CdZn2STeSe (C2) by PBEsol+D3 (remark: doubtful: it includes the strain energy of another functional's geometry) => formation energy -0.55 eV per atom
Ta2CrMn2Fe (C2/m) by vdW-DF-cx (remark: doubtful: it includes the strain energy of another functional's geometry) => formation energy -0.20 eV per atom
TaNiSb (P63/mmc) by hybrid DFT (HSE06) (remark: doubtful: it includes the strain energy of another functional's geometry) => formation energy -0.10 eV per atom
Y2CBr2 (R-3m) by vdW-DF3-opt1 (remark: doubtful: it includes the strain energy of another functional's geometry) => formation energy -1.58 eV per atom